low-density amorphous InGaZnO<sub>4</sub> (5.24 g/cm³), Zn atom (neighbours O at 1.91, 1.93 and 2.08 Å; H at 1.61 Å; nearest metal Zn at 2.83 Å; 1.61 Å from the defect) at interstitial H (charge -1; as H on metal; nearest metals Zn at 1.6 Å, Zn at 1.7 Å, Ga at 3.0 Å, In at 3.1 Å and Zn at 3.1 Å) | r2SCAN (remark: not checked against measurements; a learned potential made the glass; usually not the lowest form at this charge; includes a lasting rearrangement of the glass; without the cell's charged background, about 0.2 eV higher per unit of positive charge; with the core hole its sign may differ) | initial-state Zn 1s core-level shift (CLS) from the mean Zn binding energy in the defect-free film -0.08 eV | initial-state chemical shift of the Zn 1s XPS binding energy from the same atom's defect-free value -0.01 eV
a-InGaZnO (In:Ga:Zn = 1:3:2), Zn atom (bonded to 4 O; 3.77 Å from the defect) (the lower in shift of 2 such) at an O vacancy holding two H (charge 0; as two H on metals; the missing O was bonded to 2 Ga and 1 Zn; nearest metals Ga at 1.7 Å, Zn at 2.0 Å, Ga at 2.0 Å, Ga at 3.1 Å and In at 3.4 Å) | r2SCAN (remark: not checked against measurements; a learned potential made the glass; with the core hole its sign may differ) | initial-state Zn 1s core-level shift (CLS) from the mean Zn binding energy in the defect-free film -0.15 eV | initial-state chemical shift of the Zn 1s XPS binding energy from the same atom's defect-free value 0.02 eV